Crystal, System, Method, Remark, Initial-state ΔBE(In 1s) vs. the In mean in the defect-free film [eV], Initial-state ΔBE(In 1s) vs. the same atom without the defect [eV]
non-crystalline InGaZnO4, "In atom (bonded to 6 O; 3.62 Å from the defect) at an O vacancy (charge +2; the missing O was bonded to 2 Ga and 1 Zn; nearest metals Ga at 2.3 Å, Zn at 2.4 Å, Ga at 2.4 Å, Ga at 3.1 Å and In at 3.5 Å)", r2SCAN, "not checked against measurements; a learned potential made the glass; without the cell's charged background, about 0.2 eV higher per unit of positive charge; with the core hole its sign may differ", -0.18, 0.00